First-principles data

PBE0-D3(BJ)//ωB97X-D3(BJ) gives the gas-phase ligand exchange Ru(C2H5)Cp(CO)2 + AlCl3 → RuCpCl(CO)2 + Al(C2H5)Cl2 (remark: not checked against measurements) an enthalpy change of the reaction at 298 K of 51.3 kJ/mol.

PBE0-D3(BJ)//ωB97X-D3(BJ) gives the gas-phase ligand exchange TaBr5 + SiCl4 → TaBr4Cl + SiBrCl3 (remark: not checked against measurements) an enthalpy change of the reaction at 298 K of 4.0 kJ/mol.

CCSD(T)//PBE0-D3(BJ) gives the gas-phase reaction TiF4 + SiH4 → TiHF3 + SiH3F (remark: not checked against measurements) a reaction enthalpy ΔHr at T = 298 K of 71.5 kJ/mol.

ωB97M(2)//PBE0-D3(BJ) predicts that the gas-phase reaction Ti(OMe)4 + H2 → TiH(OMe)3 + MeOH (remark: not checked against measurements) has a reaction enthalpy ΔHr at T = 298 K of 136.7 kJ/mol.

ωB97M-V//ωB97X-D3(BJ) predicts that the reaction VOCl3(g) + Si2H6(g) → VO(SiH3)Cl2(g) + SiH3Cl(g) (remark: not checked against measurements; a species has a lower, rearranged form) has an enthalpy change of the reaction at 298 K of -7.1 kJ/mol, a Gibbs free energy of reaction at 100 °C and 1 bar of -13.2 kJ/mol, a Gibbs free energy of reaction at 200 °C and 1 bar of -14.2 kJ/mol, a Gibbs free energy of reaction at 300 °C and 1 bar of -15.1 kJ/mol and a Gibbs free energy of reaction at 400 °C and 1 bar of -16.0 kJ/mol.

ωB97M-V//PBE0-D3(BJ) gives the gas-phase reaction InH2(SiH3) → InH + SiH4 (remark: not checked against measurements) a reaction enthalpy ΔHr at T = 298 K of 26.7 kJ/mol, a ΔG_rxn at 298 K and 1 bar of 2 kJ/mol, a ΔG_rxn at 500 K and 1 bar of -16 kJ/mol and a ΔG_rxn at 700 K and 1 bar of -32 kJ/mol.

CCSD(T)//PBE0-D3(BJ) predicts that the gas-phase reaction SiCl3(NEt2) → SiHCl3 + EtN=CHMe (remark: not checked against measurements) has a reaction enthalpy ΔHr at T = 298 K of 147.9 kJ/mol.

r²SCAN-D4//PBE0-D3(BJ) gives the gas-phase reaction SiH3N(C(CH3)(NCH(CH3)2))(CH(CH3)2) → CH3CH(CH3)NC(CH3)NC(CH3)CH3 + SiH4 (remark: not checked against measurements) a reaction enthalpy ΔrH at T = 298 K of 127.2 kJ/mol.